At the r2SCAN with HSE06 band edges level, the Rh_Al defect in ordered Ga0.25Al0.75P (P-43m) (ordered alloy) (remark: such peaks were too low in GaN) shows a vertical emission energy for radiative hole capture by the -1 state of 1.17 eV.